Calculated properties

Cu3MnAs (P4/nmm) / r²SCAN+rVV10 / calculated density: 8.06 g/cm^3 / E_coh: 3.93 eV/atom / DOS at EF: 0.279 per eV per atom
GaLiCs2F6 (P-3m1) / HSE06 / total magnetic moment per atom: 0.00 Bohr magnetons per atom
Zr2NaAsTe2 (R-3m) / r²SCAN+rVV10 / bulk modulus K: 60 GPa
half-Heusler SnPtHf / r²SCAN+rVV10 / total magnetic moment per atom: 0.00 Bohr magnetons per atom
LiMn3O6 (Pmn21) / r²SCAN+U / calculated density: 4.50 g/cm^3
CuLaSeS (P1) / HSE06 / calculated direct band gap: 1.81 eV
Be2B2O5 (Pna2_1) / r2SCAN / r2SCAN high-frequency relative permittivity: 2.90
WKSbO6 (C2) / r2SCAN / enthalpy of formation: -2.02 eV/atom
MnCa2Sb2 (P4_2/mcm) / the learned potential PET-OMATPES, at its own relaxed structure and not DFT's / MLIP-relaxed volume: 29.22 Å³ per atom / formation energy from a machine learning potential at its own optimized geometries: -0.927 eV/atom / ΔE_MLIP vs. competing phases (all phases MLIP-relaxed): -10 meV atom⁻¹
SiIF3 (P2_1/m) / r²SCAN+D4 / enthalpy of formation: -2.62 eV/atom
SnGeTe2 (R-3m) / HSE06 / calculated direct band gap: 0.47 eV
KAuI4 (I4/mcm) / HSE06 / calculated direct band gap: 1.19 eV / calculated density: 4.65 g/cm^3 / signed distance to the hull of all other phases (positive above): 42 meV atom⁻¹
SrBe4O5 (C2) / r²SCANh / enthalpy of formation: -2.98 eV/atom
FeRb3O4 (Imm2) / r²SCAN+U / enthalpy of formation: -1.44 eV/atom
NbTmTb2O7 (Cm) / PBE (remark: 4f levels left out) / calculated direct band gap: 2.94 eV
Hf3Ba2O8 (Cmmm) / r²SCANh / V/N: 14.3 Å³ per atom
L21-AlTiNi2 / r2SCAN / bulk modulus K: 181 GPa
Mo4LiO8 (Pm) / r²SCAN+U / enthalpy of formation: -1.99 eV/atom
CsTi3Bi5 (P6/mmm) / r2SCAN / G: 15 GPa / elastic modulus: 38 GPa
GaFeBeO4 (P2_1/m) / r²SCAN+U / V/N: 11.5 Å³ per atom
FePb3Sb8O24 (P-31m) / r²SCAN+U+rVV10 / calculated band gap: 2.64 eV
Rb2LiLuCl6 (Fm-3m) / r²SCANh / calculated band gap: 6.66 eV
Al2V4TiC3 (R-3m) / r2SCAN / total magnetic moment per atom: 0.00 Bohr magnetons per atom
U4Zn7Ge6 (Im-3m) / PBE / largest atomic magnetic moment: 2.15 μ_B / μ0M: 0.00 T / spin polarization ratio at the Fermi energy (absolute value): 0.0 % / ferromagnetic stabilization energy relative to the lowest competing magnetic order: -108.9 meV per magnetic atom
GdHSe (P-6m2) / PBE / largest atomic magnetic moment: 6.78 μ_B / μ0M: 0.00 T / ferromagnetic stabilization energy relative to the lowest competing magnetic order: -4 meV per magnetic atom
U2O3 (P-3m1) / r²SCAN+U / total magnetic moment per atom: 0.00 Bohr magnetons per atom
Li2Te (Pnma) / r2SCAN / total magnetic moment per atom: 0.00 Bohr magnetons per atom
Be4KSbO7 (P3m1) / r2SCAN / total magnetic moment per atom: 0.00 Bohr magnetons per atom
NaCl-type YbS / r2SCAN / calculated density: 7.94 g/cm^3 / signed distance to the hull of all other phases (positive above): -516 meV atom⁻¹ / E_coh: 4.95 eV/atom / DOS at EF: 0.51 per eV per atom; vs observed: density 7.38 g/cm³, cohesive energy 199.4 kcal/mol (mass spectrometry)
WVGdO6 (P312) / r2SCAN / largest atomic magnetic moment: 6.86 μ_B / μ0M: 0.52 T
LuBO3 (P2_1/c) / r2SCAN / calculated density: 7.60 g/cm^3 / E_coh: 6.99 eV/atom; vs observed: LuBO3 (phase not stated): density 6.9 g/cm³
BeLiPS4 (I-4) / r²SCAN+rVV10 / calculated density: 2.21 g/cm^3 / signed distance to the hull of all other phases (positive above): 4 meV atom⁻¹ / E_coh: 3.90 eV/atom